First-principles data

| Crystal | Symmetry | System | Method | Calculated band gap [eV] |
|---|---|---|---|---|
| Mg₇CaO₈ | Fm3̄m, no. 225 | - | hybrid DFT (HSE06) | 6.1 |
| Zr₂ScLaS₆ | C2/m, no. 12 | - | hybrid DFT (HSE06) | 0.0 |
| Sn₁₅TcGe₃₁Si₁₆S | P1, no. 1 | - | DFT (r2SCAN) | 0.2 |
| Ta8AsS | Pmma | no spin | DFT (r2SCAN) | 0.0 |